formula & space group & method & result \\
\hline
Cm(OH)3 & P63/m & r2SCAN shifted to the HSE06 gap & refractive index at long wavelengths 1.80; electronic permittivity 3.25; refractive index at 589 nm 1.83; birefringence at long wavelengths 0.022; birefringence at 589 nm 0.026; Abbe number 54 \\
tetragonal PdNi3Y2P4 & P-4m2 & DFT-r2SCAN & shear modulus 62.6 GPa; Young's modulus 165 GPa; Poisson ratio 0.32; density 6.54 g/cm³; hydrostatic bulk modulus 150 GPa; universal anisotropy index 0.19 \\
cubic IrCaRb2O6 & Fm-3m & DFT-r2SCAN & states at Fermi level with spin-orbit coupling 0.52 per eV per atom; cohesive energy with spin-orbit coupling 4.26 eV/atom \\
hexagonal Ga2Ni4ZrY & P-6m2 & DFT-r2SCAN & volume 15.2 Å³ per atom \\
monoclinic NiP2O7 & P21 & r2SCAN+U & field gradient Vzz (Ni) -2.55 ×10²¹ V/m²; field gradient's asymmetry (Ni) 0.79; quadrupole coupling size (Ni) 9.98 MHz; highest NQR line (Ni) 5.48 MHz \\
tetragonal AlAuPd2 & P4/mmm & DFT-r2SCAN & calculated band gap with spin-orbit coupling 0.00 eV \\
tetragonal ZnCo5Zr2B2 & P4/mbm & DFT-r2SCAN & energy of formation -0.40 eV per atom \\
orthorhombic USrO4 & - & DFT-r2SCAN & mean Bader basin volume (Sr) 17.0 Å³; mean Bader basin volume (U) 14.4 Å³; mean Bader basin volume (O) 14.6 Å³ \\